1. monoclinic CaTi2WO8(100) slab [C2/m, no. 12], thickness t = 3.5 Å: HISS (remark: doubtful: it includes the strain energy of another functional's geometry) surface energy 1.50 J/m2
2. tetragonal BaCuGe3 [I4mm, no. 107]: r2SCAN+SOC volume 21.2 Å³/atom
3. hexagonal BaAgBi(11-20) slab [P63/mmc, no. 194], thickness t = 4.9 Å: HSEsol calculated smallest direct gap 1.258 eV
4. monoclinic Na2NiPbO4 [P2/m, no. 10], neutral antisite lead on the nickel sublattice (Pb_Ni), 32-atom supercell: DFT (r2SCAN) mean outward shift of the defect site's first shell of neighbours 0.267 Å, largest shift of a host atom 0.271 Å
5. orthorhombic BaLuAgS3 [Cmcm, no. 63]: DFT-PBEsol volume 22.9 Å³/atom
6. orthorhombic NbRh [Pmma, no. 51], gold-on-rhodium substitution (Au_Rh) (site 1 of 2), 1 in every 12 substituted: rev-vdW-DF2 density of states within about 0.4 eV of the Fermi level 0.857 states/eV per atom
7. CsPo [P63/mmc]: DFT (r2SCAN) formation energy -0.93 eV/atom
8. monoclinic PdCo7Si2Ge2 [Pm, no. 6]: r2SCAN+rVV10 density of states within about 0.4 eV of the Fermi level 0.619 states/eV per atom, spin polarisation near the Fermi level -41.17 %, largest spin moment on one atom 1.278 μB
9. trigonal Hf6IrSb2 [P31m, no. 157], neutral antisite iridium on the hafnium sublattice (Ir_Hf) (14-fold site), 27-atom supercell: r2SCAN+D3(BJ) density of states within about 0.4 eV of the Fermi level 0.598 states/eV per atom
10. SrAuBiSe3 [P21/m], (010) surface, 12.2 Å film: HISS ionization potential 6.01 eV
11. TlAsS2 [P-1], sheet, 2 layers: HSE12 calculated smallest direct gap 2.308 eV [experiment: bulk TlAsS2 (lorandite, P21/c): band gap = 1.8 eV]
12. tetragonal VAgGa [P4/nmm, no. 129], molybdenum-on-vanadium substitution (Mo_V), 1 in every 8 substituted: r2SCAN+SOC density of states within about 0.4 eV of the Fermi level 0.454 states/eV per atom
13. orthorhombic LaPt3Al2(110) slab [Cmcm, no. 63], thickness t = 19.0 Å: DFT (r2SCAN) mean distance to the nearest neighbour 2.549 Å, distance between the film's outermost nuclei 18.75 Å, shortest distance between two atoms 2.429 Å
14. monoclinic Ge11SiC4 [Pm, no. 6], boron-on-carbon substitution (B_C) (site 1 of 4), 1 in every 8 substituted: hybrid DFT (HSE06) calculated gap between filled and empty levels 0.000 eV
15. orthorhombic Sn8C4AsPSe2 [Imm2, no. 44]: DFT-PBEsol calculated band gap 0.00 eV
16. L12 AuCu3, hafnium-on-gold substitution (Hf_Au), 1 in every 8 substituted: hybrid DFT (HSE06) substitution energy 0.57 eV